Crystal	Case	Functional	Remark	Result
C3≡Si• center with its central Si replaced by Sb near the polar-face 4H-SiC/SiO₂ interface	0.8 Å deep in 4H-SiC, interface 1, Si-face (0001) 4H-SiC/SiO₂	HISS	one site in one model; not checked against measurements	passivation reaction energy (negative if exothermic) exchanging atoms with rhombohedral Sb and Si (Fermi level at mid-gap of 4H-SiC) 1.08 eV
near-interface Sb_Si defect on a Si DB site (three N neighbors) in the SiO₂/Si₃N₄ stack	6.8 Å from interface 1 on the amorphous Si₃N₄ side	HSE06	one site in one model; not checked against measurements	passivation reaction energy (negative if exothermic) exchanging atoms with rhombohedral Sb and Si (Fermi level at mid-gap of amorphous Si3N4) 3.18 eV
a Si dangling bond (backed by three O) with Sb in place of the Si near the interface of SiO2 on Si(001)	3.1 Å into the amorphous SiO2 from interface 1	HISS	one site in one model; not checked against measurements	passivation reaction energy (negative if exothermic) exchanging atoms with rhombohedral Sb and Si (Fermi level at mid-gap of Si) 1.50 eV